Computed values

## complex of added H and an O dangling bond (two Hf nearest neighbors) in the vicinity of the a-HfO2/single-layer WSe2 interface, 1.5 Å from interface 1 on the amorphous HfO2 side
r2SCAN+rVV10 results
remark: one site in one model; a lower structure may be missing; not checked against measurements
binding energy (positive if bound) relative to interstitial H 5.3 Å into the amorphous HfO2 (Fermi level at the VBM of monolayer WSe2): 0.95 eV
binding energy (positive if bound) relative to interstitial H 5.3 Å into the amorphous HfO2 (Fermi level at mid-gap of monolayer WSe2): 0.95 eV
binding energy (positive if bound) relative to interstitial H 5.3 Å into the amorphous HfO2 (Fermi level at the CBM of monolayer WSe2): 0.67 eV